Computed values

At the PBEsol level, the (0 1 0) face of orthorhombic Ag<sub>2</sub>SO<sub>4</sub> (11.3 Å film) shows a surface energy σ of 0.24 J/m2.

According to PET-OMAD-S (machine-learned potential), the (1 0 0) face of WGeSi [I4mm] (8.1 Å film) has a surface energy σ of 2.44 J/m2.

At the PBE level, the (110) surface of NiAg3 [P4/mmm] (4.0 Å film) (remark: doubtful: it includes the strain energy of another functional's geometry) shows a surface energy σ of 1.02 J/m2.

At the LDA+U level, the (110) surface of YVO4 [I41/amd] (10.1 Å film) (remark: doubtful: it includes the strain energy of another functional's geometry) shows a surface energy σ of 1.06 J/m2.

According to EAM (force field), the (11-20) face of AgAl [R-3m] (5.8 Å film) has a surface energy σ of 1.12 J/m2.

At the PET-OMat-S (machine-learned potential) level, the (1 0 0) face of ordered Ga<sub>0.5</sub>Al<sub>0.5</sub>N [Pmn2<sub>1</sub>] (9.5 Å film) shows a surface energy σ of 1.96 J/m2.

According to PBE, the (100) surface of TiIrO4 [I-4m2] (3.9 Å film) has a surface energy σ of 0.53 J/m2.

According to optB88-vdW, the (0 0 1) face of ordered CoGe<sub>0.5</sub>Si<sub>0.5</sub> [P2<sub>1</sub>] (9.0 Å film) (remark: doubtful: it includes the strain energy of another functional's geometry) has a surface energy σ of 1.83 J/m2.

At the PBE level, the (0 0 1) face of NiAl<sub>4</sub> [I4/m] (9.7 Å film) shows a surface energy σ of 0.90 J/m2.

According to PET-OMat-S (machine-learned potential), the (11-20) face of MgHg<sub>2</sub>S<sub>3</sub> [P3m1] (8.2 Å film) has a surface energy σ of 0.27 J/m2.

According to MACE-MPA-0 (machine-learned potential), the (001) surface of Mg2LaNi [Cmcm] (8.2 Å film) has a surface energy σ of 0.99 J/m2.

According to CHGNet 0.3.0 (machine-learned potential), the (11-20) surface of SbAs [R3m] (4.0 Å film) has a surface energy σ of 0.08 J/m2.

According to LDA, the (1 0 0) face of TiVGe<sub>2</sub>Si<sub>2</sub> [C2] (8.3 Å film) (remark: doubtful: it includes the strain energy of another functional's geometry) has a surface energy σ of 1.88 J/m2.

According to r2SCAN+rVV10, the (0 1 0) face of Ni<sub>3</sub>Sn<sub>3</sub>Bi [Cm] (8.2 Å film) (remark: doubtful: it includes the strain energy of another functional's geometry) has a surface energy σ of 1.21 J/m2.

According to LDA, the (100) surface of Pb2SnSe3 [I4/mmm] (6.4 Å film) (remark: doubtful: it includes the strain energy of another functional's geometry) has a surface energy σ of 0.63 J/m2.

According to PBE, the (0 1 0) face of ordered In<sub>0.25</sub>Ga<sub>0.75</sub>As [Cm] (10.4 Å film) has a surface energy σ of 0.42 J/m2.

At the PET-MAD-S 1.6 (machine-learned potential) level, the (1 1 0) face of zincblende GaP (7.8 Å film) shows a surface energy σ of 0.88 J/m2. Measurements on it find a surface energy of 0.94 J/m² ((110) face, fracture energy, fracture experiments).

According to PBEsol, the (1 1 0) face of Heusler TiCo<sub>2</sub>Sn [Fm-3m] (6.4 Å film) has a surface energy σ of 1.83 J/m2.

According to LDA, the (0001) face of hexagonal close-packed Ni (11.9 Å film) has a surface energy σ of 2.41 J/m2. Measurements on Ni (Fm-3m) find a mean surface energy of 1.94 J/m² (at melting point, in vacuum, zero creep).

At the PBEsol level, the (0 1 0) face of ordered Cd<sub>0.75</sub>Hg<sub>0.25</sub>Te [Cm] (6.9 Å film) shows a surface energy σ of 0.22 J/m2.

According to PBEsol, the (11-20) face of Ga<sub>3</sub>PAs<sub>2</sub> [P3m1] (5.9 Å film) has a surface energy σ of 0.78 J/m2.

At the PBEsol level, the (1 1 0) face of ordered Sc<sub>0.5</sub>In<sub>0.5</sub>N [P4/mmm] (4.6 Å film) shows a surface energy σ of 1.03 J/m2.

According to PET-MAD-S 1.6 (machine-learned potential), the (11-20) face of GaAl<sub>2</sub>As<sub>3</sub> [P3m1] (4.0 Å film) has a surface energy σ of 0.64 J/m2.

According to LDA, the (11-20) face of MnBi [P6<sub>3</sub>/mmc] (4.1 Å film) has a surface energy σ of 0.85 J/m2.